First-principles data

(100)-oriented tetragonal SnHgNa2Se4 surface (No. 82), 16.8 Å thick / HSE06 hybrid DFT / average nearest-neighbor distance: 2.622 Å / z_max − z_min of the slab's atomic positions: 16.14 Å / closest atom–atom distance: 2.472 Å
(11-20)-oriented rhombohedral AlCuAg2Sc4 surface (No. 166), 4.7 Å thick / r2SCAN meta-GGA / average nearest-neighbor distance: 2.721 Å / z_max − z_min of the slab's atomic positions: 2.571 Å / closest atom–atom distance: 2.612 Å
(001)-oriented tetragonal Bi4Hf5 surface (No. 87), 3.8 Å thick / r2SCAN meta-GGA / average nearest-neighbor distance: 2.911 Å / z_max − z_min of the slab's atomic positions: 3.031 Å / closest atom–atom distance: 2.907 Å
triclinic ReWTe4 (No. 2), freestanding sheet, 2-layer stack / r2SCAN+D3(BJ) / average nearest-neighbor distance: 2.692 Å / distance between the outermost atomic planes: 11.34 Å / average interlayer spacing: 7.102 Å
(100)-oriented monoclinic TiCaF6 surface (No. 12), 12.3 Å thick / HSE06 hybrid DFT / average nearest-neighbor distance: 1.903 Å / z_max − z_min of the slab's atomic positions: 11.96 Å / closest atom–atom distance: 1.769 Å
(10-10)-oriented hexagonal PdNbSi surface (No. 189), 9.2 Å thick / r2SCAN meta-GGA / average nearest-neighbor distance: 2.485 Å / z_max − z_min of the slab's atomic positions: 8.044 Å / closest atom–atom distance: 2.342 Å
CeHg (Pm-3m), (110) surface, 8.0 Å film / DFT (PBEsol) / average nearest-neighbor distance: 3.196 Å / z_max − z_min of the slab's atomic positions: 5.223 Å / closest atom–atom distance: 3.178 Å
(010)-oriented orthorhombic NiFeY2Ge4 surface (No. 38), 10.2 Å thick / r2SCAN meta-GGA / average nearest-neighbor distance: 2.512 Å / z_max − z_min of the slab's atomic positions: 9.048 Å / closest atom–atom distance: 2.259 Å
(001)-oriented orthorhombic In4RuLa surface (No. 51), 7.4 Å thick / r2SCAN meta-GGA / average nearest-neighbor distance: 2.856 Å / z_max − z_min of the slab's atomic positions: 5.242 Å / closest atom–atom distance: 2.625 Å
(001)-oriented cementite-type Cr3C surface, 11.2 Å thick / r2SCAN meta-GGA / average nearest-neighbor distance: 2.000 Å / z_max − z_min of the slab's atomic positions: 9.686 Å / closest atom–atom distance: 1.916 Å
(110)-oriented cubic IrCrTi2 surface (No. 225), 8.6 Å thick / r2SCAN meta-GGA / average nearest-neighbor distance: 2.600 Å / z_max − z_min of the slab's atomic positions: 6.600 Å / closest atom–atom distance: 2.529 Å
(100)-oriented tetragonal CrNa2O4 surface (No. 121), 8.3 Å thick / HSE06 hybrid DFT / average nearest-neighbor distance: 1.800 Å / z_max − z_min of the slab's atomic positions: 7.374 Å / closest atom–atom distance: 1.608 Å
(11-20)-oriented rhombohedral Pd2PtGe4 surface (No. 166), 9.8 Å thick / r2SCAN meta-GGA / average nearest-neighbor distance: 2.483 Å / z_max − z_min of the slab's atomic positions: 8.173 Å / closest atom–atom distance: 2.430 Å
Au4BaAs2, film, in (100) orientation,, thickness: approx. 12 Å, indexing: ordered cell, substitution: Hg for outermost Au / DFT (PBEsol) / average nearest-neighbor distance: 2.689 Å / distance between the outermost atomic planes: 13.02 Å / distance from a substituted site to the nearest host atom in the film: 2.942 Å
(001)-oriented orthorhombic PdScP surface (No. 62), 3.7 Å thick / r2SCAN meta-GGA / average nearest-neighbor distance: 2.472 Å / z_max − z_min of the slab's atomic positions: 2.687 Å / closest atom–atom distance: 2.461 Å
(100)-oriented monoclinic Cu9Ag surface (No. 12), 12.1 Å thick / r2SCAN meta-GGA / average nearest-neighbor distance: 2.478 Å / z_max − z_min of the slab's atomic positions: 11.22 Å / closest atom–atom distance: 2.411 Å
(110)-oriented tetragonal AlIr2W surface (No. 123), 10.0 Å thick / r2SCAN meta-GGA / average nearest-neighbor distance: 2.572 Å / z_max − z_min of the slab's atomic positions: 8.577 Å / closest atom–atom distance: 2.473 Å
(001)-oriented orthorhombic NiRu2 surface (No. 63), 10.5 Å thick / r2SCAN meta-GGA / average nearest-neighbor distance: 2.539 Å / z_max − z_min of the slab's atomic positions: 8.415 Å / closest atom–atom distance: 2.532 Å
Mg4Pd2GaAl (P-6m2), (11-20) surface, 4.4 Å film / r2SCAN meta-GGA / average nearest-neighbor distance: 2.617 Å / z_max − z_min of the slab's atomic positions: 2.478 Å / closest atom–atom distance: 2.408 Å
(010)-oriented monoclinic GaCuSTe surface (No. 9), 12.0 Å thick / HSE06 hybrid DFT / average nearest-neighbor distance: 2.349 Å / z_max − z_min of the slab's atomic positions: 10.53 Å / closest atom–atom distance: 2.165 Å
Zr8CN2 (C2/m), (010) surface, 11.5 Å film / r2SCAN meta-GGA / average nearest-neighbor distance: 2.190 Å / z_max − z_min of the slab's atomic positions: 10.87 Å / closest atom–atom distance: 2.135 Å
(010)-oriented monoclinic AlCuAg surface (No. 11), 11.0 Å thick / r2SCAN meta-GGA / average nearest-neighbor distance: 2.632 Å / z_max − z_min of the slab's atomic positions: 9.137 Å / closest atom–atom distance: 2.557 Å
(010)-oriented orthorhombic Zn4MgSe4Te surface (No. 44), 6.1 Å thick / HSE06 hybrid DFT / average nearest-neighbor distance: 2.460 Å / z_max − z_min of the slab's atomic positions: 4.669 Å / closest atom–atom distance: 2.416 Å
Sc2V2O7 (C2/m), (010) surface, 13.3 Å film / HSE06 hybrid DFT / average nearest-neighbor distance: 1.833 Å / z_max − z_min of the slab's atomic positions: 12.12 Å / closest atom–atom distance: 1.733 Å
Ti6Al2O (P-3m1), (0001) surface, 18.5 Å film / r2SCAN meta-GGA / average nearest-neighbor distance: 2.255 Å / z_max − z_min of the slab's atomic positions: 16.60 Å / closest atom–atom distance: 2.072 Å
(110)-oriented orthorhombic Ga3Ru2Ca surface (No. 63), 6.0 Å thick / r2SCAN meta-GGA / average nearest-neighbor distance: 2.541 Å / z_max − z_min of the slab's atomic positions: 5.926 Å / closest atom–atom distance: 2.440 Å
(110)-oriented tetragonal SnZn2Mg3 surface (No. 123), 4.7 Å thick / r2SCAN meta-GGA / average nearest-neighbor distance: 2.785 Å / z_max − z_min of the slab's atomic positions: 3.462 Å / closest atom–atom distance: 2.649 Å
CsRbBr2F2 (I4mm), (100) surface, 10.4 Å film / HSE06 hybrid DFT / average nearest-neighbor distance: 2.491 Å / z_max − z_min of the slab's atomic positions: 15.01 Å / closest atom–atom distance: 2.157 Å
(010)-oriented orthorhombic Mo4Nb surface (No. 69), 9.0 Å thick / r2SCAN meta-GGA / average nearest-neighbor distance: 2.683 Å / z_max − z_min of the slab's atomic positions: 6.859 Å / closest atom–atom distance: 2.652 Å
CdHg2STe2 (Cmc21), (100) surface, 13.3 Å film / HSE06 hybrid DFT / average nearest-neighbor distance: 2.642 Å / z_max − z_min of the slab's atomic positions: 11.50 Å / closest atom–atom distance: 2.553 Å
(010)-oriented monoclinic KRbN4 surface (No. 12), 8.9 Å thick / r2SCAN meta-GGA / average nearest-neighbor distance: 1.704 Å / z_max − z_min of the slab's atomic positions: 6.806 Å / closest atom–atom distance: 1.148 Å
(11-20)-oriented rhombohedral ZrSc2N2 surface (No. 166), 11.2 Å thick / r2SCAN meta-GGA / average nearest-neighbor distance: 2.156 Å / z_max − z_min of the slab's atomic positions: 9.758 Å / closest atom–atom distance: 2.020 Å